clean m-HfO$_2$($\bar{1}$11), surface Hf atom (bonded to 6 O, and to Cl of the adsorbate; 1.4 Å below the adsorbate-free surface's top heavy atom; Hf-O 2.10 to 2.19 Å, Hf-adsorbate Cl 2.67 Å) beside the adsorbed product of the step SiCl3* → SiCl2* + Cl* (earlier: Si2Cl6 dissociates at its bond to SiCl3; SiCl3 = trichlorosilyl), coverage 0.76 per nm² | r2SCAN ΔSCF on r2SCAN+rVV10 geometries (remark: its lab check passed, but had no case like this; the product may have lower forms; less sure for a transition metal in a compound) | core-level Hf 4f7/2 binding-energy shift (relative to the substrate's own line) 0.47 eV | initial-state part of the Hf 4f7/2 shift (relative to the substrate's own line) 0.51 eV | final-state (screening) part of the Hf 4f7/2 shift (relative to the substrate's own line) -0.04 eV